Calculated properties

* Al8Ti3Y (R3m, No. 160): GGA-PBEsol lowest q = 0 optical phonon frequency ν_opt (minus sign if imaginary) 112.3 1/cm
* AlAg2Pd2 (I4/mmm, No. 139): EAM (force field) (remark: doubtful: it relaxed to a cell whose proportions differ from the given one's by over 8%) lowest q = 0 optical phonon frequency ν_opt (minus sign if imaginary) 63.82 1/cm
* Ag3SO4F (P-43m), -1% uniaxial strain along [110]: GGA-PBEsol lowest q = 0 optical phonon frequency ν_opt (minus sign if imaginary) 28.23 1/cm
* OsYNaH6 (F-43m, No. 216): r²SCAN lowest q = 0 optical phonon frequency ν_opt (minus sign if imaginary) 154.9 1/cm, ⟨ε_∞⟩ 4.827, mean long-wavelength refractive index 2.197, birefringence Δn (n_e − n_o) 0.000
* Tl2Al2TeSe3 (P3m1, No. 156): HSE lowest q = 0 optical phonon frequency ν_opt (minus sign if imaginary) 29.83 1/cm
* Zn2STe (P3m1, No. 156), uniaxial [11-20] strain of +1%: Stillinger-Weber (force field) lowest q = 0 optical phonon frequency ν_opt (minus sign if imaginary) 49.16 1/cm
* YTlSTe (R3m): DFT-LDA lowest q = 0 optical phonon frequency ν_opt (minus sign if imaginary) 52.06 1/cm
* YRhIn2 (Cmcm), +0.8% biaxial strain in the (100) plane: r²SCAN lowest q = 0 optical phonon frequency ν_opt (minus sign if imaginary) 80.61 1/cm
* Y5Pb2O12 (C2/m): GGA-PBEsol lowest q = 0 optical phonon frequency ν_opt (minus sign if imaginary) 64.78 1/cm
* ZnNi4Sb (C2/m, No. 12): MACE-MPA-0 (machine-learned potential) lowest q = 0 optical phonon frequency ν_opt (minus sign if imaginary) 36.04 1/cm
* RhNb (P4/mmm, No. 123), +1.6% biaxial strain parallel to (100), zero out-of-plane strain: SevenNet-l3i5 (machine-learned potential) lowest q = 0 optical phonon frequency ν_opt (minus sign if imaginary) 60.00 1/cm
* KRb2VO4 (I-42m), at 2.5 GPa: r²SCAN lowest q = 0 optical phonon frequency ν_opt (minus sign if imaginary) 23.70 1/cm, ⟨ε_∞⟩ 2.718, mean long-wavelength refractive index 1.649, birefringence Δn (n_e − n_o) -0.015
* Ni4PdMo (F-43m, No. 216): GGA-PBEsol lowest q = 0 optical phonon frequency ν_opt (minus sign if imaginary) 102.3 1/cm
* ScAsO3 (R3m, No. 160), fixed YAsO3 cell: r²SCAN lowest q = 0 optical phonon frequency ν_opt (minus sign if imaginary) 131.0 1/cm, ⟨ε_∞⟩ 3.613, mean long-wavelength refractive index 1.901, birefringence Δn (n_e − n_o) -0.175
* BS (Fmm2, No. 42): SevenNet-l3i5+D3(BJ) (machine-learned potential) lowest q = 0 optical phonon frequency ν_opt (minus sign if imaginary) 179.6 1/cm
* Al2InAs2Sb (P3m1, No. 156): PBEsol+D3(BJ) lowest q = 0 optical phonon frequency ν_opt (minus sign if imaginary) 38.42 1/cm
* TlSnI3 (R-3): HISS lowest q = 0 optical phonon frequency ν_opt (minus sign if imaginary) 16.69 1/cm
* SrBaSb2O4Cl2 (Amm2, No. 38): r²SCAN lowest q = 0 optical phonon frequency ν_opt (minus sign if imaginary) 92.11 1/cm
* SnK2H6 (P-3m1, No. 164): MACE-MPA-0 (machine-learned potential) lowest q = 0 optical phonon frequency ν_opt (minus sign if imaginary) 71.03 1/cm
* Zn2HgCd3Te6 (P3m1, No. 156): GGA-PBEsol lowest q = 0 optical phonon frequency ν_opt (minus sign if imaginary) 18.02 1/cm, Tr(κ_L)/3 at 300 K 2.410 W m⁻¹ K⁻¹, lattice contribution to the thermal conductivity normal to the c axis at 300 K 2.710 W m⁻¹ K⁻¹, mean κ_lat of the monoisotopic crystal at T = 300 K 2.437 W m⁻¹ K⁻¹
* Ba4SeTe3 (Cmmm), +1.6% biaxial strain in the (001) plane, other dimensions held: r²SCAN lowest q = 0 optical phonon frequency ν_opt (minus sign if imaginary) 44.96 1/cm, ⟨ε_∞⟩ 5.108, mean long-wavelength refractive index 2.260
* AlPGeS (P3m1): HSE06+D3 lowest q = 0 optical phonon frequency ν_opt (minus sign if imaginary) 82.50 1/cm
* XeF2 (I4/mmm): rVV10 lowest q = 0 optical phonon frequency ν_opt (minus sign if imaginary) 125.0 1/cm
* Ni3BaO4 (Cmmm, No. 65): MACE-MPA-0 (machine-learned potential) (remark: doubtful: it relaxed to a cell whose proportions differ from the given one's by over 8%) lowest q = 0 optical phonon frequency ν_opt (minus sign if imaginary) 79.20 1/cm